{"formula": "scandium solute at the Σ11[1-10](113) symmetrical tilt grain boundary in face-centered cubic copper", "case": "areal solute density 1/0.85 nm⁻²", "xc": "DFT (r2SCAN)", "remark": "only its sign was checked against measurements", "ΔW_sep per solute atom (Rice-Wang), solute at the most stable site of either fracture surface, negative for embrittlement [eV]": -0.23, "W_sep(segregated) − W_sep(clean), solute at the lowest-energy site on either fracture surface [J/m2]": -0.04}
{"formula": "Sn at the Mo(110)/TiN(001) coincidence interface", "case": "area per solute 0.84 nm², supercell with 12:10 surface cells, rotation angle 26.2°, in-plane strains in TiN of -1.9% and -4.1%", "xc": "RPBE", "remark": "the same calculation in r2SCAN missed its lab check; an idealized interface, with no sites tried inside the TiN; the fracture surfaces are metastable", "solute-induced change in the work of separation per solute atom in the Rice-Wang model, solute on the TiN side after fracture (negative = embrittling) [eV]": 0.73}
{"formula": "zinc solute at the Σ9 (114)[1-10] coincidence-site-lattice symmetric tilt boundary in bcc molybdenum", "case": "areal solute density 1/0.84 nm⁻²", "xc": "RPBE", "remark": "only its sign in r2SCAN was checked against measurements", "Rice-Wang change in cleavage work per impurity atom (negative when embrittling), impurity left in place on cleavage [eV]": -1.08}
{"formula": "C at the Ir(111)/TaN(0001) coincidence interface with N-terminated WC-type TaN", "case": "area per solute 1.02 nm², supercell with 16:13 surface cells, rotation angle 13.9°, in-plane strains in TaN of 2.7% and 2.7%", "xc": "DFT (r2SCAN)", "remark": "this method missed its lab check; an idealized interface, with no sites tried inside the TaN; the fracture surfaces are metastable", "solute-induced change in the work of separation per solute atom in the Rice-Wang model, solute on the TaN side after fracture (negative = embrittling) [eV]": 0.54, "shift in the work of separation per unit interface area due to segregation, for cleavage leaving the solute on TaN [J/m2]": 0.08}
{"formula": "B replacing Si at the (131) twin boundary in C54-phase TiSi2", "case": "one solute per 0.73 nm² of boundary, lattice parameters ordered a < b < c", "xc": "RPBE", "remark": "not checked against measurements", "Rice-Wang change in cleavage work per impurity atom (negative when embrittling), impurity left in place on cleavage [eV]": 0.05}
{"formula": "S substituting for Al at the coincidence interface of Al-terminated θ-CuAl2(001) with two sheets of graphene", "case": "solute density one per 1.08 nm², 3:20 coincidence cell, 15° rotation, graphene strained by 3.5% and -0.4%", "xc": "r2SCAN+rVV10", "remark": "the same calculation in r2SCAN missed its lab check; an idealized interface, with no sites tried inside the graphene", "solute-induced change in the work of separation per solute atom in the Rice-Wang model, solute on the CuAl2 side after fracture (negative = embrittling) [eV]": -0.54, "shift in the work of separation per unit interface area due to segregation, for cleavage leaving the solute on CuAl2 [J/m2]": -0.08}
{"formula": "As on the Si site at the Σ11 (113)[1-10] symmetric tilt grain boundary in fluorite CoSi2", "case": "areal solute density 1/0.94 nm⁻²", "xc": "DFT (r2SCAN)", "remark": "not checked against measurements; the host has moments that may be an artifact; the fracture surfaces are metastable", "ΔW_sep per solute atom (Rice-Wang), solute at the most stable site of either fracture surface, negative for embrittlement [eV]": -1.56, "W_sep(segregated) − W_sep(clean), solute at the lowest-energy site on either fracture surface [J/m2]": -0.27, "E(solute at its most stable site on either fracture surface) − E(solute substituted in bulk CoSi2) [eV]": -1.70}
{"formula": "Zr on the Ni sublattice at the Σ9 (221)[1-10] symmetric tilt GB of CsCl-ordered NiAl", "case": "areal solute density 1/0.74 nm⁻²", "xc": "DFT (r2SCAN)", "remark": "not checked against measurements; a lower, rearranged form isn't counted; the cut leaves faces that lie above the crystal's plain ones", "ΔW_sep per solute atom (Rice-Wang), solute at the most stable site of either fracture surface, negative for embrittlement [eV]": -1.81, "W_sep(segregated) − W_sep(clean), solute at the lowest-energy site on either fracture surface [J/m2]": -0.39, "E(solute at its most stable site on either fracture surface) − E(solute substituted in bulk NiAl) [eV]": -3.44}